DFT results

Calculations on a threefold-coordinated Ge with two Si and one Ge neighbours and an unpaired dangling bond, near SiO2 on relaxed Si0.5Ge0.5(001) (0.9 Å into the Si0.5Ge0.5 from interface 1, total charge -1, reaction: Ge-H + H in a bond of the channel → bare Ge + H2) with HSE06 + transition-state theory with a kT/h prefactor (remark: one path at one site in one model; the bonds that change differ from those named; this method missed its lab check) yield a log10(kf/s⁻¹) with zero-point energy correction at 125 °C of 7.9, a log10(kf/s⁻¹) with zero-point energy correction at 400 °C of 10.2, a log10 of the reverse-reaction rate per second with zero-point vibrational energy correction, 125 °C of 9.5 and a log10 of the reverse-reaction rate per second with zero-point vibrational energy correction, 400 °C of 11.1.
Calculations on a regular Si-O bond near the interface of SiO2 on the polar faces of 4H-SiC (model 4) (1.4 Å into the amorphous SiO2 from interface 1, the Si face, (0001), of 4H-SiC against SiO2, total charge 0, reaction: Si-O + H2O → Si-OH + H-O) with HSE06 + transition-state theory with a kT/h prefactor (remark: one path at one site in one model; not checked against measurements) yield a log10(kf/s⁻¹) with zero-point energy correction at 125 °C of -4.5, a log10(kf/s⁻¹) with zero-point energy correction at 400 °C of 2.9, a log10 of the reverse-reaction rate per second with zero-point vibrational energy correction, 125 °C of 6.5 and a log10 of the reverse-reaction rate per second with zero-point vibrational energy correction, 400 °C of 9.3.